DFT results

formula, space group, theory, remark, lowest Γ-point phonon frequency excluding acoustic modes (imaginary reported as negative) [1/cm]
RbAuSeS2, C2/c, PET-MAD-S 1.6+D3(BJ) (machine-learned potential), -, 12.30
ScNi8P2, C2/m, DFT-PBEsol, -, 124.1
francium sodium hydride (FrNaH2), P4/nmm, PET-MAD-S 1.6 (machine-learned potential), -, -86.28
Y2NiIn, P4/mmm, MACE-MPA-0 (machine-learned potential), -, 80.13
Ti3TaMo8, Immm, DFT-PBEsol, -, 132.2
Ti4Mo intermetallic, P21/m, EAM (force field), doubtful: it relaxed to a cell whose proportions differ from the given one's by over 8%, 77.81
Zr2SeTe3, P-3m1, rVV10, -, 49.60
NbCoAl, Pnma, DFT-PBEsol, -, 89.75
Mg2ScZn intermetallic, P4mm, MACE-MPA-0 (machine-learned potential), -, 130.6
scandium zirconium cobalt silicide (ScZrCoSi2), C2/m, DFT-PBEsol, -, 131.3
TiTa2Mo3 intermetallic, P4/mmm, DFT-PBEsol, -, 64.35
zirconium tantalum tungsten carbide (Zr2Ta2WC5), C2/m, DFT-PBEsol, -, 43.22
Mg8La, I4/mmm, SevenNet-0 (machine-learned potential), doubtful: it relaxed to a cell whose proportions differ from the given one's by over 8%, 82.26
iron iridium boride (FeIrB), Fdd2, DFT-PBEsol, -, 77.02
Ga3PAsSb, Cmc21, DFT (LDA), -, 43.83
Sc8Hf2Zr intermetallic, P-1, PET-OMat-S (machine-learned potential), -, 70.33